Task: estimate the HSE06 result for As3 Ni4 P1 Yb2 (space group Amm2, no. 38).
Answer: volume 15.6 Å³ per atom

Q: What does vdW-DF2 give for Pt1 Sr2 Zn1(100) surface (space group P2_1/m, no. 11) (11.5 Å thick) (remark: doubtful)?
A: The density of states within about 0.2 eV of the Fermi level is 0.486 states/eV per atom.

Q: What does r2SCAN give for Cu substituting for Zr (6-fold site) in hexagonal ZrO (space group P-62m) (1 in 18)?
A: The lattice constant a is 5.296 Å, the lattice constant c is 3.165 Å, the mean distance from the doped site to its 6 nearest neighbours is 2.304 Å and the change in volume per atom is -0.450 %.

Q: What does BEEF-vdW give for a substitutional Co impurity at the Pd site (Co_Pd) (next to 8 Pd and 4 Ti) in Pd6 Sc1 Ti1 (space group P4/mmm, no. 123) (1 of 24 replaced) (remark: doubtful)?
A: The density of states within about 0.4 eV of the Fermi level is 0.456 states/eV per atom and the net spin moment of the cell is 2.033 μB.